DFT results

| compound | system | functional | remark | result |
|---|---|---|---|---|
| hcp Ru (20-21)[1-210] symmetric tilt grain boundary containing H | area per solute atom of 0.72 nm² | r2SCAN | this method missed its lab check | segregation energy from an interstitial site in bulk Ru (negative if bound) (most stable site) -0.25 eV |
| B segregant at the Ti-terminated Ru(0001)/TiN(111) coincidence interface | most stable interstitial configuration, interfacial area of 1.01 nm² per solute, 16:13 surface-cell matching, rotated 13.9°, strains of 0.3% and 0.3% applied to TiN | r2SCAN | not checked against measurements; an idealized interface, with no sites tried inside the TiN | segregation energy from an interstitial site in bulk Ru (negative if bound) -1.11 eV |